Calculated properties

[BLYP] K2Hg(CN)4 (Fd-3m): isotropic shear modulus = 3.56 GPa, isotropic Young's modulus = 9.83 GPa, isotropic Poisson's ratio = 0.379, elastic constant C11 = 19.3 GPa, elastic constant C12 = 10.7 GPa, elastic constant C13 = 10.7 GPa
[PBE] W5B21 (P63/m): isotropic shear modulus = 242 GPa, isotropic Young's modulus = 566 GPa, isotropic Poisson's ratio = 0.167
[r²SCAN0] goslarite (ZnSO4·7H2O): isotropic shear modulus = 11.7 GPa, isotropic Young's modulus = 30.7 GPa, isotropic Poisson's ratio = 0.313, elastic constant C11 = 39.8 GPa, elastic constant C12 = 22.2 GPa, elastic constant C13 = 21.5 GPa
[vdW-DF-cx] Ti4Ni2O (Fd-3m): isotropic shear modulus = 69.9 GPa, isotropic Young's modulus = 186 GPa, isotropic Poisson's ratio = 0.331, elastic constant C11 = 276 GPa, elastic constant C12 = 138 GPa, elastic constant C13 = 138 GPa [experiment: Ti4Ni2O (phase not stated): Young's modulus = 261.9 GPa (reaction phase in brazed joint, nanoindentation)]